Simulation summary

Compound	Case	Functional	Electron work function (EWF) with adsorbate [eV]
clean W(110)	intact adsorbed NH3, coverage 0.88 × 10¹⁴ cm⁻²	r²SCAN on r²SCAN+rVV10 geometries	4.08